First-principles data

compound  system  theory  remark  bulk-referenced out-of-plane strain between cation planes 1 and 2 (labeled from the surface, two-face average) [%]  bulk-referenced out-of-plane strain between cation planes 2 and 3 (labeled from the surface, two-face average) [%]
a free-standing (010) film of 5 cation layers cut from monoclinic (P21/c) Hf0.5Zr0.5O2  Hf and Zr in alternate planes, bare  r2SCAN+rVV10  this method missed its lab check  -8.2  0.9